First-principles data

We ran r²SCAN on Mo5Re (C2/m) and found that its density is 11.86 g/cm³, its mean nearest-neighbour (NN) spacing is 2.714 Å, its cell parameter a is 9.947 Å, its unit-cell edge length b is 3.143 Å, its c-axis lattice parameter is 6.288 Å and its β (conventional cell) is 108.4 degrees.
When Mo2O2ICl7 (P1) (-1.5% equibiaxial strain in (100)) is calculated with r2SCAN+rVV10, the strain energy is 2.050 meV/atom and the average in-plane normal stress (+ tensile, − compressive) is -0.810 GPa.
We ran PBEsol+DMFT on Zr3Mo3Ge2Si (P-62m) and found that its calculated bandgap energy is 0.00 eV.
When cubic Laves phase ScNi2 (uniaxial strain ε = +2% along [001]) is calculated with HSE, the density of states within about 0.2 eV of the Fermi energy is 0.454 states/eV per atom.
When Ni5In3 (Cmmm) (+1.6% equibiaxial strain in (010)) is calculated with HSE, the calculated bandgap energy is 0.00 eV.
When Hg2SnBi5 (Cm) is calculated with DFT-LDA (remark: doubtful: it relaxed to a cell whose proportions differ from the given one's by over 8%), the V/N is 27.9 A^3/atom.
We ran TM on LaPd4Al3 (C2/m) (-2% equibiaxial strain in (0001)) and found that its density of states within about 0.2 eV of the Fermi energy is 0.523 states/eV per atom.
When La2Pt3Ag3 (Amm2) (on the lattice of La2Pt3Hg3) is calculated with r²SCAN, the density of states within about 0.2 eV of the Fermi energy is 0.492 states/eV per atom.
When Cd4Hg2SeSTe4 (C222) (+1% (001) biaxial strain, out-of-plane dimension fixed) is calculated with r²SCAN, the strain energy is 1.583 meV/atom and the average in-plane normal stress (+ tensile, − compressive) is 0.907 GPa.
When Ca6Cd2N (Fm-3m) (+1% equibiaxial strain in (111)) is calculated with r²SCAN, the V/N is 29.0 A^3/atom.
We ran r2SCAN+rVV10 on C2GeSi (R3m) (-3% (0001) biaxial strain, out-of-plane dimension fixed) and found that its density of states within about 0.2 eV of the Fermi energy is 0.192 states/eV per atom, its strain energy is 30.98 meV/atom and its average in-plane normal stress (+ tensile, − compressive) is -14.64 GPa.
When In3HfRh8 (P3m1) is calculated with r²SCAN, the E_f is -0.28 eV/atom.
When ZrHfMoN3 (I4mm) is calculated with WC, the density of states within about 0.2 eV of the Fermi energy is 0.464 states/eV per atom.
We ran GGA-PBEsol on MgFe4Ga3 (R-3m) (under 8 GPa) and found that its V/N is 11.6 A^3/atom.
When MnIn2S2Se2 (C2) (spins parallel) is calculated with LDA+U, the largest on-site spin moment is 4.214 Bohr magnetons.
When Mg4SnSiO8 (P3m1) (uniaxial strain ε = -1% along [1-100]) is calculated with r²SCAN, the V/N is 11.2 A^3/atom.
We ran HSE on BaSb (Fm-3m) and found that its density of states within about 0.2 eV of the Fermi energy is 1.307 states/eV per atom and its average Fermi velocity is 4.604 10⁵ m/s.
When TiCu2Al4 (R-3m) is calculated with r²SCAN, the V/N is 14.9 A^3/atom.
When Ba2CaAu (Pmmn) is calculated with PET-OMAD-S (machine-learned potential) (remark: without LO-TO splitting), the top zone-centre optical mode is 152 cm^-1.
When In4Ga3AlAs8 (P-4m2) is calculated with r²SCAN (remark: doubtful), the spectral reflectance at 589 nm is 35.59 %, the index of refraction at 589 nm is 3.855, the absorption index k at 589 nm is 0.607 and the index of refraction at 193 nm is 1.463.
When CdPbSSe (R3m) is calculated with PET-OMat-S (machine-learned potential), the E_f is -0.49 eV/atom.
When Y3AlO6 (Cmc21) (under 9 GPa) is calculated with PET-MAD-S 1.6 (machine-learned potential), the enthalpy relative to the R3 phase is -107.1 meV/atom.
We ran GGA-PBEsol on Mn2CoIn (F-43m) (remark: doubtful) and found that its density of states within about 0.2 eV of the Fermi energy is 0.560 states/eV per atom, its average Fermi velocity is 1.744 10⁵ m/s, its spin polarisation in the vicinity of the Fermi level is 17.44 % and its largest on-site spin moment is 3.088 Bohr magnetons.
When Y5Si2O12 (C2/m) is calculated with BEEF-vdW, the E_f is -3.27 eV/atom.
We ran r²SCAN on BAlN2 (Pca21) and found that its cell parameter a is 4.810 Å, its unit-cell edge length b is 5.879 Å, its c-axis lattice parameter is 4.444 Å, its density is 3.479 g/cm³, its mean nearest-neighbour (NN) spacing is 1.666 Å and its shortest center-to-vertex distance in the B coordination polyhedron is 1.596 Å.
We ran HSE on KRbSn2O3 (R-3m) and found that its E_f is -1.45 eV/atom.
We ran GGA-PBEsol on Ti3Si4C7 (R3m) and found that its orientationally averaged effective hole mass (harmonic average) is 0.782 m_e.
When gamma-TeO2 (uniaxial strain ε = -2% along [001]) is calculated with rVV10 (remark: doubtful: it relaxed to a cell whose proportions differ from the given one's by over 8%), the orientationally averaged effective hole mass (harmonic average) is 2.116 m_e, the strain energy is 0.781 meV/atom and the longitudinal stress in uniaxial tension (+) or compression (−) is -0.845 GPa.
We ran r²SCAN on In2Ga5P7 (R3m) (uniaxial strain ε = +4.5% along [0001]) and found that its cell parameter a is 3.911 Å, its c-axis lattice parameter is 70.97 Å, its density is 4.213 g/cm³, its mean nearest-neighbour (NN) spacing is 2.426 Å, its shortest center-to-vertex distance in the Ga coordination polyhedron is 2.404 Å and its longest Ga–neighbour distance in the first coordination sphere is 2.431 Å.
We ran G0W0+BSE on ZrMoWO8 (Cm) (at 12 GPa) and found that its lowest direct exciton binding energy is 0.925 eV, its energy of the lowest optically active exciton is 3.825 eV and its refractive index n at 589 nm with electron-hole interaction is 2.426.
We ran revTPSS on Li2HgGeS2Se2 (Fmm2) and found that its effective mass of electrons is 0.18 m_e.
When Mg5Ir6Al (Immm) is calculated with GGA-PBEsol, the bulk modulus B0 is 167 GPa.